DFT results

Zr2AgAl2 [P4/mbm] by GGA-PBEsol → formation energy -0.39 eV/atom
CuAu-ordered copper gallium sulfide [P-4m2] by GGA-PBEsol → formation energy -0.61 eV/atom